First-principles data

1. alpha-PbO2-type GeO2, substitutional silver on the germanium site, 12.5% Ag-doped: DFT-r2SCAN net spin magnetisation per cell 0.999 μB, maximum site-projected spin moment 0.363 μB
2. BiTe (P-3m1), neutral vacant bismuth site (site 2 of 3), 36-atom simulation cell: PBE+D3(BJ) net spin magnetisation per cell 1.014 μB, maximum site-projected spin moment 0.056 μB
3. Cd2MgZnTe4 (I-4), Au substituting for Cd (site 2 of 2), 1 in 8: DFT-PBE (remark: doubtful) net spin magnetisation per cell 0.350 μB, maximum site-projected spin moment 0.054 μB
4. SbFeSe3 (R3), neutral Cu interstitial, 30-atom cell: DFT-PBEsol (remark: doubtful) net spin magnetisation per cell 0.371 μB, maximum site-projected spin moment 2.702 μB
5. In2GaAlO6 (R3), substitutional zinc on the aluminum site, 1-in-4 replacement: DFT-PBE net spin magnetisation per cell 0.999 μB, maximum site-projected spin moment 0.074 μB
6. Cd3ZnS4 (P3m1), neutral vacant cadmium site (site 1 of 3), 32-atom simulation cell: DFT-PBE (remark: doubtful: the moment doesn't fit the electron count, so bands are partly filled on this k-mesh) net spin magnetisation per cell 1.497 μB, maximum site-projected spin moment 0.431 μB
7. Hf2Si3C5 (Cm), V substituting for Hf (site 1 of 2), 1 in 6: AM05 (remark: doubtful: the moment doesn't fit the electron count, so bands are partly filled on this k-mesh) net spin magnetisation per cell 0.750 μB, maximum site-projected spin moment 0.388 μB
8. Ge3Si5 (Cm), neutral Ge vacancy (site 3 of 3), 32-atom cell: DFT-r2SCAN net spin magnetisation per cell 1.991 μB, maximum site-projected spin moment 0.125 μB
9. Pb2ZnO3 (P4mm), substitutional indium on the lead site (site 3 of 4), 12.5% In-doped: rev-vdW-DF2 net spin magnetisation per cell 0.969 μB, maximum site-projected spin moment 0.236 μB
10. Sr2H2ClBr (P4mm), neutral vacant hydrogen site, 24-atom simulation cell: DFT-PBEsol net spin magnetisation per cell 1 μB, maximum site-projected spin moment 0.041 μB
11. ScTaO4 (Cmmm), substitutional phosphorus on the oxygen site (next to 1 Sc and 2 Ta), -3% (100) epitaxial strain ({110} in tetragonal indexing), dopant fraction 1/16: DFT-PBE net spin magnetisation per cell 1 μB, maximum site-projected spin moment 0.516 μB
12. WMoSe2Te2 (P3m1), Bi substituting for Te (next to 3 W), 1 in 8: rev-vdW-DF2 (remark: doubtful) net spin magnetisation per cell 0.482 μB, maximum site-projected spin moment 0.056 μB